VWN (P31m) by MACE-MPA-0 (machine-learned potential) => lowest q = 0 optical phonon frequency ν_opt (minus sign if imaginary) 56.27 1/cm
Ta₂CoAl₃ (No. 166), uniaxially strained by +1% along [11-20] by EAM (force field) (remark: doubtful: it relaxed to a cell whose proportions differ from the given one's by over 8%) => lowest q = 0 optical phonon frequency ν_opt (minus sign if imaginary) -45.79 1/cm
SnHf₂S₂Se₄ (No. 5) by HSE06+D3(BJ) => lowest q = 0 optical phonon frequency ν_opt (minus sign if imaginary) 45.03 1/cm
WMo₂Ni (No. 139) by DFT-PBEsol => lowest q = 0 optical phonon frequency ν_opt (minus sign if imaginary) 133.1 1/cm